When Ti₂NiAs₂ in P6₃/mmc, No. 194 is calculated with r2SCAN meta-GGA, the permittivity at 633 nm (ε1) is 4.7 and the permittivity at 633 nm (ε2) is 19.

We ran r2SCAN meta-GGA on La₆CuIn₅ in Cmmm, No. 65 and found that its permittivity at 633 nm (ε1) is -1.2 and its permittivity at 633 nm (ε2) is 20.

When MnFe₂SnN in P4/mmm, No. 123 is calculated with r2SCAN meta-GGA, the permittivity at 633 nm (ε1) is 2.6 and the permittivity at 633 nm (ε2) is 22.

We ran r2SCAN+rVV10 on Ca₂CuSb₂ in Cmc2₁, No. 36 and found that its permittivity at 633 nm (ε1) is 6.3 and its permittivity at 633 nm (ε2) is 3.2.